Computed values

Al2O3 on Ge(001), O atom (bonded to 4 Al at 1.79 to 2.08 Å; 2.5 Å from the defect's centre; 2.9 Å into the amorphous Al2O3 from the interface) at an O vacancy (charge +2; 3.5 Å into the amorphous Al2O3 from the interface) in a stack
functional: HSE06 ΔSCF
remark: atoms' shifts narrowly missed their lab check; one small model of the interface; includes a wider rearrangement of the stack
O 1s core-level shift relative to the same atom in the defect-free structure: 2.43 eV

HfO$_{2}$, tetragonal, S.G. P42/nmc, cation sites 6.25% Al and 6.25% P, stress-free, one quasi-random Hf28Al2P2O64 cell
functional: DFT-r2SCAN
remark: the same calculation in r2SCAN+rVV10 missed its lab check; the tetragonal cell is distorted, and is tetragonal only on average
relative energy with respect to the monoclinic phase: -22.0 meV per formula unit

Hf$_{0.5}$Zr$_{0.5}$O$_{2}$ in the tetragonal P42/nmc structure with Y replacing 3.12% of the cations and F replacing 1.56% of the anions, stress-free, one quasi-random Zr16Hf15YO63F cell
functional: DFT-PBEsol
remark: the same calculation in r2SCAN+rVV10 missed its lab check
ΔE vs. Pca2_1: 49.2 meV per formula unit

H_i near the interfaces of HfO$_{2}$ with a SiO$_{2}$ interlayer on Si(110), 1.8 Å into the amorphous SiO2 from interface 1, the upper (110) face of Si against SiO2, bonded to 1 O at charge +1, bonded to 1 Hf + 1 Si at charge -1
functional: DFT-HSE06
remark: one site in one model; the H stays a proton, with its electrons on the stack's own atoms; its depth differs with its charge; this method missed its lab check
defect effective U parameter centered on charge state 0: -1.22 eV

tetragonal (P42/nmc) Hf0.5Zr0.5O2 with Ba on 6.25% of the cation sites and Nb on 12.5% of the cation sites, stress-free, one quasi-random Hf13Zr13Nb4Ba2O64 cell
functional: HSE06 on r2SCAN+rVV10 geometries
remark: not checked against measurements; the tetragonal cell is distorted, and is tetragonal only on average
highest occupied state relative to that of the ferroelectric Pca2_1 phase (anion alignment): -0.30 eV
lowest unoccupied level relative to that of the polar Pca21 phase, aligned at the anions: 0.17 eV

SiC (F-43m), S on C's site at the Si core of the 90° Shockley partial, Burgers vector 1/6⟨112⟩, line along ⟨110⟩, glide plane (111), core structure: glide set, with the double-period reconstruction, one defect per 12.3 Å of line
functional: HSE06 on r2SCAN geometries
remark: the same calculation in r2SCAN missed its lab check in Si
defect–dislocation interaction energy, attraction counted as positive, Fermi energy 0.64 eV above the valence band edge: 1.21 eV
defect–dislocation interaction energy, attraction counted as positive, Fermi energy 2.23 eV above the valence band edge: 1.22 eV

amorphous multicomponent oxide with In, Ga and Zn cations in a mole ratio of 4:1:1, O atom (bonded to 2 In and 1 Ga at 1.79 to 2.14 Å), defect-free, quenched sample 6
functional: DFT-r2SCAN
remark: such values missed their lab check; a learned potential made the glass
¹⁷O QCC (C_Q): 5.28 MHz
quadrupole asymmetry parameter η: 0.55

aqueous [Pd(C$_{5}$H$_{7}$O$_{2}$)(OH)(H$_{2}$O)] complex, square planar, singlet, ligand bound by 2 carbonyl O; ligand, in any protonation state: acetylacetonate
functional: B3LYP-D4/C-PCM with 12 explicit outer waters
average palladium–carbonyl O bond length: 2.002 Å
mean Pd–OH bond distance: 2.010 Å
d$_{avg}$(Pd–OH₂): 2.065 Å
H-bond count with outer waters (solute as donor): 3
number of solute–outer water hydrogen bonds with the solute as acceptor: 5

adsorbate-free W(110), surface W atom (bonded to 10 W, and to Cl and Ta of the adsorbate; 0.1 Å above the adsorbate-free surface's top heavy atom; one of 2 alike) beside intact adsorbed TaCl5, coverage 0.88 per nm²
functional: RPBE ΔSCF on r2SCAN+rVV10 geometries
remark: its lab check passed, but had no case like this; partly dissociated, with a bond stretched by over 18%; at best metastable, as a reacted form is lower
W 4f7/2 core-level binding energy relative to E$_{F}$ (calibrated against one experimental peak): 31.30 eV
binding energy offset of the tungsten 4f7/2 photoemission peak from the substrate's own peak: -0.09 eV

gaseous CFCl, name: chlorofluoromethylene
functional: binary-encounter-Bethe (BEB) theory on G0W0 levels//ωB97X-D3(BJ)
remark: not checked against measurements
total electron-impact ionization cross section at 100 eV: 5.96 Å²
total electron-impact ionization cross section at 200 eV: 4.95 Å²
total electron-impact ionization cross section at 500 eV: 3.02 Å²
total electron-impact ionization cross section at 1000 eV: 1.86 Å²

zinc blende SiGe, antimony substituting for silicon complexed with a silicon vacancy defect (Sb$_\text{Si}$–Vac$_\text{Si}$), an ordered alloy, net spin 2 μB at charge -1 and 1 μB at charge -2
functional: DFT-r2SCAN
remark: the same atoms are lower as another defect; the spin is unsure; a lower electronic state was found; it has rearranged away from the named sites; such values missed their lab check
lattice relaxation energy in charge state -2, starting from the relaxed structure of charge state -1: 0.45 eV

bilayer of H-WSTe (S-W-Te from the bottom) midway between AbA BaB and AbA CbC stacking, sites lettered from the bottom, anions in capitals
functional: rev-vdW-DF2
remark: not checked against measurements; rough, as the gap is nearly or fully closed; sensitive to the choice of valence shells
energy difference ΔE with respect to the AbA BaB stacking order: 29.26 meV per unit cell
interlayer separation measured between the facing planes of atoms: 3.377 Å

nitrogen-vacancy–fluorine complex near the interface of SiO$_{2}$-capped GaN(1$\bar{1}$00), 0.5 Å into the GaN from interface 1
functional: DFT-r2SCAN
remark: one site in one model; the defect moves or rebonds away from this site; includes a wider rearrangement of the stack; not checked against measurements
E$_{bind}$(F) (relative to the isolated atom, ε$_{F}$ at the VBM of GaN, positive if exothermic): 3.29 eV

amorphous HfO2 with 6.7 OH per nm², then modified (added HCl: 5.0 per nm²), recoil ejection of HfCl2 from the surface, kick along the outward normal to the group HfCl2 as a whole, which has 4 Hf-O and 1 Hf-Cl bonds to the surface and whose Hf lies 1.85 Å below the highest atom, 1.19 nm² cell at 0 K, one trajectory after a recoil of 7.127 eV, the departing fragment being the kicked atoms with any ligands that hung on them, less any that have broken away
functional: r2SCAN molecular dynamics
remark: may be off, as the trajectory didn't conserve energy well; a learned potential made the glass
out-of-plane kinetic energy of the departing fragment at 23.8 fs: 5.20 eV
out-of-plane kinetic energy of the departing fragment at 52.3 fs: 2.70 eV
out-of-plane kinetic energy of the departing fragment at 94.3 fs: 1.15 eV
out-of-plane kinetic energy of the departing fragment at 158.8 fs: 0.62 eV
out-of-plane kinetic energy of the departing fragment at 229.3 fs: 0.59 eV
out-of-plane kinetic energy of the departing fragment at 307.3 fs: 0.55 eV

reaction ScCp2Cl* → Sc(cyclo[CCHCHCHCH])CpCl* + H* on Al/Sc-terminated Al3Sc(111) precovered with 10.3 H per nm², 2.03 nm² cell
functional: harmonic transition-state theory on rev-vdW-DF2
remark: this method missed its lab check on clean surfaces' barriers; may be too fast, as any rise to the separated fragments isn't counted
log10 of the forward rate constant in s⁻¹ at 200 °C: 1.1
log10 of the forward rate constant in s⁻¹ at 300 °C: 3.1
log10 of the forward rate constant in s⁻¹ at 400 °C: 4.5

reaction (CH3)2NNH2* → N(CH3)2* + NH2* on Rh(111) precovered with 1.9 (MeCp) per nm², 1.57 nm² cell
functional: rev-vdW-DF2
length of the breaking N-N bond at the TS: 1.95 Å
magnitude of the imaginary frequency at the transition state in the rigid-slab approximation: 245 1/cm
net Bader charge of the adsorbate at the transition state: -0.07 e
ZPE difference between transition state and initial state: -0.09 eV